* diffusion of Mn along the (11-22)[1-100] symmetric tilt GB in hcp Ru: PBEsol (remark: the same calculation in r2SCAN missed its lab check) activation enthalpy of diffusion in the [1-100] direction, including any defect formation enthalpy 4.34 eV, activation enthalpy of diffusion in the [11-2-3] direction, including any defect formation enthalpy 3.65 eV, activation energy difference relative to bulk diffusion, along the easiest direction -1.61 eV, Qgb − Qv + E_seg (minimum over directions, E_seg < 0 for segregation) -1.59 eV
* Ge (Fd-3m) with S on 1.56% of the Ge sites (6.8×10²⁰ cm⁻³), periodic array of neutral dopants, at the undoped r2SCAN lattice, no spin-orbit coupling, conduction band edge taken at L: r²SCAN (remark: not checked against measurements; the band edge that is followed isn't the host's outermost in this method) calculated undoped host band gap 0.448 eV
* an N vacancy near the interface of SiO2 on the polar faces of Al0.25Ga0.75N, 3.2 Å into the Al0.25Ga0.75N from interface 2, the N face, (000-1), of Al0.25Ga0.75N against SiO2, at a site bonded to 2 Al + 2 Ga: r²SCAN (remark: one site in one model; one charge is only metastable; includes a wider rearrangement of the stack; not converged with the cell's size; the same calculation in HSE06 missed its lab check) E(+1/0) − EV, with EV of Al0.25Ga0.75N 2.98 eV, E(0/-1) − EV, with EV of Al0.25Ga0.75N 2.95 eV
* Si0.5Ge0.5(100), with OH on each dimer's Si and H on its Ge, on alternate sides of the row, surface Ge atom (bonded to H and 2 Ge, and to Zn of the adsorbate; 1.4 Å below the adsorbate-free surface's top heavy atom) beside reacted ZnEt2 (split into C2H5Zn (on Ge and O) and C2H5 (on Si)), coverage 0.82 per nm²: r²SCAN ΔSCF on r²SCAN+rVV10 geometries (remark: its lab check passed, but had no case like this; one random arrangement of the alloy; a 3p hole stands in for the 3d one; other products may be lower) Ge 3d5/2 binding energy (referenced to the vacuum level of the adsorbate-free surface, calibrated to one measured line) 33.26 eV, Ge 3d5/2 CLS relative to the substrate component -0.06 eV, Ge 3d5/2 XPS shift due to initial-state effects, measured from the substrate's own peak -0.26 eV, Ge 3d5/2 core-level shift from the substrate line (final-state part only) 0.20 eV
* bixbyite In2O3 (space group Ia-3, #206), Si-Mo pair (Si_In–Mo_In), charge +2, spin 1, on the In site with 6 O at a mean 2.19 Å and the In site with 6 O at a mean 2.19 Å, about C1 symmetry, nucleus: In with 6 O at 2.13 to 2.29 Å, 3.34 Å from the atom with the most spin: DD-PBE0 on HSE06 geometries (remark: the isotropic part lacks core polarization) A_iso(¹¹⁵In) 118 MHz, b(¹¹⁵In) (A∥ = a + 2b) 2.34 MHz
* Pca2_1 Hf0.5Zr0.5O2 (001) slab in vacuum (6 cation layers), polar axis c, Hf and Zr in alternate planes, 1×2 cell, with 1 × (F⁻ added on the positive face and O replaced by F on the negative face) per 53 Å² cell: one-shot HSE06 on r²SCAN+rVV10 orbitals and geometries (remark: not checked against measurements; the k-mesh can miss a band edge) bulk-referenced electron affinity (negative polarization face) 2.76 eV
* Cu (space group Fm-3m, #225), cleavage through a sheet of Sn on Cu sites in the (111) plane, 9.04 Sn per nm² or 1 per 2 primitive cells of the plane, neutral cell, cut between atomic planes 2.06 Å apart: r²SCAN+rVV10 on r²SCAN geometries (remark: not checked against measurements; the guests by themselves already part the crystal) change in rigid work of separation per Sn atom relative to the pure crystal -1.32 eV, critical stress σc for rigid cleavage, estimated at the r²SCAN peak-stress opening 10.3 GPa, relative shift of the maximum traction from the pure-crystal value, estimated at the opening of maximum traction in r2SCAN -57.4 %
* wurtzite Al0.67Sc0.33N(0001) capacitor with Ru(0001) electrodes under short-circuit boundary conditions, 8 cation planes thick, ordered alloy with zigzag chains of the rarer cation, hcp Ru strained to fit the film, abrupt single-domain model, with 1 N added for each outermost cation at its top interface: TASK on r²SCAN+rVV10 geometries (remark: not checked against measurements) difference in electron barrier height averaged over both contacts (upward minus downward polarisation) -0.33 eV
* bilayer of H-WSTe (Te-W-S from the bottom) on H-WSTe (S-W-Te from the bottom) in AbA BaB stacking, sites lettered from the bottom, anions in capitals: optB86b-vdW (remark: not checked against measurements) vacuum-aligned VBM (upper-side vacuum) -5.877 eV, CBM energy referenced to the top-surface vacuum level -4.828 eV
* amorphous indium gallium zinc oxide with an atomic ratio of In:Ga:Zn = 1:4:1, In atom (bonded to 5 O; 3.21 Å from the defect) at an O vacancy holding two H (charge +2; as one H on metal and a hydroxyl; the missing O was bonded to 3 Ga; nearest metals Ga at 1.5 Å, Zn at 2.9 Å, Ga at 3.0 Å, Ga at 3.0 Å and Ga at 3.0 Å): r²SCAN (remark: such values missed their lab check, which had only other elements; a learned potential made the glass; includes a lasting rearrangement of the glass; the sign means little, as η is near 1) ¹¹⁵In nuclear quadrupole coupling constant (C_Q) 246 MHz, η (EFG) 0.99
* the first transition state in the aqueous cleavage of the Al-P bond of Al(OH)2(H2O)-PH2 (a cluster model of AlP) by H3PO4, 3 further explicit waters, etchant at 1 mol/L, a path on which the metal first binds the new group; at this point: Al-O forms and H transfer: B3LYP-D4/C-PCM r(Al–P_leaving) 2.363 Å, absolute value of the imaginary frequency 486 cm-1, length of the partially formed Al-O bond 2.213 Å, angle between the forming bond and the leaving-group bond 86 °
* clean Ge(100)-p(2×2) with buckled dimers, surface Ge atom (bonded to 3 Ge, and to N of the adsorbate; 0.6 Å below the adsorbate-free surface's top heavy atom; one of 2 alike) beside intact adsorbed Hf(NMe2)4, coverage 0.78 per nm²: HSE06 ΔSCF on r²SCAN+rVV10 geometries (remark: its lab check passed, but had no case like this; a 3p hole stands in for the 3d one) Ge 3d5/2 binding energy (referenced to the vacuum level of the adsorbate-free surface, calibrated to one measured line) 34.03 eV, Ge 3d5/2 CLS relative to the substrate component 0.20 eV
* otherwise clean 2×2-reconstructed InP(111)A, reaction C2H5* + H* → C2H6(g) (recombinative desorption) at two bonded surface atoms (In-C2H5 and P-H), 1.80 nm² cell: transition-state theory on RPBE//r²SCAN+rVV10 (remark: r2SCAN+rVV10 missed its lab check on barriers; a higher saddle may lie on the way) lg(k/s⁻¹) at 400 °C 1.0, lg(k/s⁻¹) at 550 °C 3.2, lg(k/s⁻¹) at 700 °C 4.7
* (001)-oriented monoclinic HfO2 on amorphous SiO2, O atom (bonded to 1 H at 0.96 Å, 1 Si at 1.67 Å and 1 Hf at 2.43 Å; bonded to the added H; 1.0 Å into the amorphous SiO2 from the interface) at interstitial H (charge +1; 1.3 Å into the amorphous SiO2 from the interface) in a stack: r²SCAN ΔSCF on HSE06 geometries (remark: atoms' shifts narrowly missed their lab check; one small model of the interface; includes this model's interface dipole) O 1s core-level shift relative to the mean binding energy inside the defect-free monoclinic HfO2 3.53 eV
* amorphous indium gallium zinc oxide with an atomic ratio of In:Ga:Zn = 2:1:1, Ga atom (bonded to 5 O; 3.46 Å from the defect) at an O vacancy (charge +2; the missing O was bonded to 2 In and 1 Ga; nearest metals In at 2.0 Å, In at 2.3 Å, Ga at 2.5 Å, In at 3.1 Å and In at 3.4 Å): HSE06 on r²SCAN geometries (remark: such values missed their lab check; a learned potential made the glass; includes a lasting rearrangement of the glass) nuclear quadrupole coupling constant C_Q of ⁷¹Ga -23.1 MHz
* interstitial O atom in the vicinity of the a-Al2O3/a-SiO2 interface, 5.5 Å into the amorphous Al2O3 from interface 2, bonded to 1 O at charge +2, bonded to 2 Al at charge -2: TASK (remark: one site in one model; includes a wider rearrangement of the stack; the defect moves or rebonds away from this site; not converged with the cell's size; its depth differs with its charge; the same calculation in HSE06 missed its lab check) (0/-2) charge transition level above the a-Al2O3 VBM 1.38 eV
* interstitial O near the interface of amorphous SiO2 on amorphous InGaZnO4 (model 2), 1.9 Å into the amorphous SiO2 from interface 2, bonded to 1 O at charge +1, bonded to 1 In + 1 Si at charge -2: HSE06 (remark: one site in one model; a metastable level; includes a wider rearrangement of the stack; the defect moves or rebonds away from this site; not converged with the cell's size; this method missed its lab check) (0/-1) charge transition level above the a-InGaZnO4 VBM 2.07 eV, trap level (0/-1) below EC of a-InGaZnO4 0.56 eV, (0/-1) charge transition level above the a-SiO2 VBM 2.90 eV, trap level (0/-1) below EC of a-SiO2 4.57 eV, (-1/-2) charge transition level above the a-InGaZnO4 VBM 1.12 eV, trap level (-1/-2) below EC of a-InGaZnO4 1.50 eV
* amorphous indium gallium zinc oxide with an atomic ratio of In:Ga:Zn = 3:1:1, Zn atom (with a share of the trapped electrons; neighbours O at 1.91, 1.97 and 2.05 Å; nearest metal In at 2.52 Å; 4.36 Å from the defect) at interstitial H (charge -1; as a hydroxyl; nearest metals In at 2.4 Å, In at 2.7 Å, In at 2.7 Å, In at 3.0 Å and Ga at 3.2 Å): r²SCAN (remark: not checked against measurements; a learned potential made the glass; the structure isn't a minimum in HSE06; it may ionize in a larger cell; metals trap two of the electrons, and in HSE06 such forms are almost never as stable as charge +1; without the cell's charged background, about 0.2 eV higher per unit of positive charge; with the core hole its sign may differ) ΔEB(Zn 1s, initial state) with respect to the pristine-film Zn average 0.44 eV, Zn 1s binding energy shift in the initial-state approximation, relative to the same atom without the defect 0.31 eV
* SiH3Cl* → SiH2Cl* + H* on Cl-precovered Co/Si-terminated CoSi(100) (8.5 Cl/nm²), 1.17 nm² cell: harmonic transition-state theory on RPBE//rev-vdW-DF2 (remark: the surface itself rearranges; the layer rearranges into a higher form than its reference, and a lower one may exist) log10 kb (s⁻¹ per site, unit coverages) at 300 °C 8.8
* dissociation of adsorbed SiCl2I into SiClI* and Cl* on Si-terminated Mo5Si3(110): optB88-vdW//rev-vdW-DF2 (remark: the same calculation in rev-vdW-DF2 missed its lab check; further bonds break past the saddle) transition-state energy relative to the adsorbed reactant 0.15 eV
* non-crystalline In-Zn oxide of metal composition In:Zn = 1:1, O atom (bonded to 4 In at 2.11 to 2.27 Å) (the higher in coupling of 2 such), defect-free, quenched sample 6: r²SCAN with semicore states (remark: such values missed their lab check; a learned potential made the glass) nuclear quadrupole coupling constant C_Q of ¹⁷O 1.92 MHz
* dimerized Si(100)-(2×1) with one terminal Si-F bond per dimer atom, etch step (*Si)2(*SiF)CF + HF(g) → (*Si)2CHF + *SiF2 (HF breaking the C-Si dimer bond; C in place of the reacting Si atom), 1.18 nm² cell: rev-vdW-DF2//r²SCAN+rVV10 (remark: not checked against measurements) E_ads of the reactant (negative if bound) -0.36 eV
* Nb3B4 (space group Immm, #71), (101) top surface, current in that plane and perpendicular to [010], single crystal with fully diffuse surfaces: r²SCAN + a Boltzmann size-effect model (remark: not checked against measurements; its bulk resistivity comes from a calculation that missed its lab check) resistivity of a 5 nm wide square wire at 295 K 35.9 μΩ cm, resistivity of a 10 nm wide square wire at 295 K 23.3 μΩ cm, resistivity of a 20 nm wide square wire at 295 K 17.0 μΩ cm
* hexagonal BN, Si-O pair (Si_B–O_N), at the measured lattice, charge +1, spin 1/2, about Cs symmetry, nucleus: Si with 2 N at 1.68 Å and 1 O at 1.75 Å, part of the defect and with the most spin: HSE06 (remark: the isotropic part lacks core polarization) ²⁹Si a_iso -1094 MHz, anisotropic part b of the silicon-29 hyperfine interaction (where A∥ = a + 2b) -62.4 MHz